DFT results

MgSc2HfTe6 (C2/m) | r2SCAN+rVV10 | shear modulus: 23 GPa | Young's modulus: 55 GPa
Ba24YTh6PaS56 (Amm2) | r2SCAN+rVV10 | net magnetic moment: 0.0 μB/atom
Hg10GeTcSe4S8(11-2) surface (P1) | r2SCAN+rVV10 (remark: perhaps lowered by a distortion) | surface energy: 0.2 J/m2
TiNbO3 (R-3) | r²SCAN | density: 5.71 g/cm³ | energy above competing phases: 123 meV/atom | cohesive energy: 6.72 eV/atom | states at Fermi level: 0.14 per eV per atom
V2Si2O8(OH)2·H2O (P-1) | r2SCAN+U+rVV10 | formation energy: -2.1 eV/atom
Sc5Ni2Sb (I4/mcm) | r²SCAN | calculated band gap: 0.0 eV
Ba6Ca2ZnSe3O18(01-13) surface (P-3m1) | r²SCAN (remark: may be polar) | surface energy: 0.9 J/m2
Cd2SnO4 (Pbam) | HSE06 | calculated least direct gap: 2.09 eV | calculated band gap with spin-orbit coupling: 2.05 eV
BaRh2Se4 (P21/m) | HSE06 | calculated band gap: 1.7 eV
Nb4N5 (P-6m2) | r²SCAN | bulk modulus: 316 GPa
δ-Ni2Al3(01-12) surface (P-3m1), spin polarization neglected | r²SCAN | surface energy: 2.0 J/m2
MoS (P63/m) | r2SCAN+D4 | formation energy: -0.6 eV/atom
MgRhO3 (R-3) | r²SCAN | calculated band gap: 0.0 eV
sperrylite (PtAs2) | r²SCAN | density: 10.56 g/cm³ | cohesive energy: 4.40 eV/atom; vs experiment: density 10.79 g/cm³ (300 K)
MgPa2O6 (P-31m) | HSE06 | calculated band gap: 4.8 eV
Co16Si15As (R3) | r²SCAN | bulk modulus: 215 GPa
K24Bi7AuCl48 (P-1) | HSEsol | calculated band gap with spin-orbit coupling: 2.04 eV | density: 2.85 g/cm³ | energy above competing phases: 15 meV/atom
AgAu2Al3O6 (C2/m) | r²SCAN | calculated band gap: 1.4 eV
SnBr2F2(001) surface (I4/mmm) | r2SCAN+rVV10 | semilocal ionisation energy: 7.38 eV | semilocal electron affinity: 5.57 eV
chalcopyrite AgGaSe2(110) surface (I-42d) | r2SCAN+rVV10 | surface energy: 0.5 J/m2
WNiPd(013) surface (Pmmn), spin polarization neglected | r²SCAN | surface energy: 2.7 J/m2
Gd2AlO3N (I4mm) | r²SCAN | density: 8.21 g/cm³ | energy above competing phases: 69 meV/atom | cohesive energy: 6.62 eV/atom
CoPtH (P4/mmm) | r²SCAN | formation energy: 0.0 eV/atom
Zr2NbC3 (C2/m) | r²SCAN | volume: 12 Å³/atom